Simulation summary

## LuS<sub>2</sub> (C2/m)
HSE results
harmonic mean of the directional hole effective masses: 0.797 mₑ
G<sub>Hill</sub>: 36.65 GPa
E<sub>VRH</sub>: 95.15 GPa
ν<sub>VRH</sub>: 0.298
polycrystalline longitudinal sound velocity: 4.579 km/s
shear sound speed (polycrystalline): 2.456 km/s

## gamma-silver tungstate (Fd-3m)
GGA-PBEsol results
harmonic mean of the directional hole effective masses: 2.234 mₑ